hexagonal Ni₂ZrGe in P6₃/mmc by r2SCAN meta-GGA -> area of the smallest commensurate cell on diamond(001) with at most 2% strain 63 Å², in-plane strain ε at the optimal simple epitaxial match with diamond(001) 12.1 %
tetragonal Th₂Si in I4/mcm by r2SCAN meta-GGA -> area of the smallest commensurate cell on diamond(001) with at most 2% strain 108 Å², in-plane strain ε at the optimal simple epitaxial match with diamond(001) 16.1 %